{"formula": "LiSrNb2O6F", "sg": "I-4m2", "xc": "r²SCAN", "formation energy [eV per atom]": -3.1}
{"formula": "monoclinic Na2MnZr2Se6", "sg": "C2/m, #12", "xc": "r²SCAN+rVV10", "formation energy [eV per atom]": -1.4}
{"formula": "orthorhombic PuOsH5", "sg": "Cmcm, #63", "xc": "r²SCAN", "formation energy [eV per atom]": -0.4}
{"formula": "triclinic Rb2PuHCl6", "sg": "P-1, #2", "xc": "r²SCAN+U", "formation energy [eV per atom]": -2.0}
{"formula": "monoclinic Ac4SbBr5", "sg": "C2/m, #12", "xc": "r²SCAN+rVV10", "formation energy [eV per atom]": -1.8}
{"formula": "orthorhombic Sc6Pd5Sn", "sg": "Cmmm, #65", "xc": "r²SCAN", "formation energy [eV per atom]": -0.9}
{"formula": "hexagonal Cs3Mo2O7Br", "sg": "P6_3/mmc, #194", "xc": "r²SCAN", "formation energy [eV per atom]": -2.2}
{"formula": "monoclinic NaAlNpO5", "sg": "C2/c, #15", "xc": "r²SCAN+U", "formation energy [eV per atom]": -2.9}
{"formula": "tetragonal HfNi6Sb", "sg": "P4/mmm, #123", "xc": "r²SCAN", "formation energy [eV per atom]": -0.3}
{"formula": "Ba12Au6Zn", "sg": "Im-3", "xc": "r²SCAN", "formation energy [eV per atom]": -0.5}
{"formula": "tetragonal WNi3Pt4", "sg": "I4/mmm, #139", "xc": "r²SCAN", "formation energy [eV per atom]": -0.2}
{"formula": "Na2Sr2NpO6", "sg": "C2/m", "xc": "r²SCAN+U", "formation energy [eV per atom]": -2.8}
{"formula": "cubic ScRhPtCu", "sg": "F-43m, #216", "xc": "r²SCAN", "formation energy [eV per atom]": -0.7}
{"formula": "Y4(Te4O10)(SO4)4", "sg": "P-1", "xc": "r²SCAN", "formation energy [eV per atom]": -2.1}
{"formula": "trigonal ScMo3Fe8", "sg": "P3m1, #156", "xc": "r²SCAN", "formation energy [eV per atom]": 0.1}
{"formula": "tetragonal Ca2Ni3IrSn4", "sg": "P-4m2, #115", "xc": "r²SCAN", "formation energy [eV per atom]": -0.4}